Computed values

InGa3Al2N6 (Pm, no. 6); GGA-PBEsol (remark: doubtful); harmonic average of the effective mass of holes over crystal directions 0.507 m₀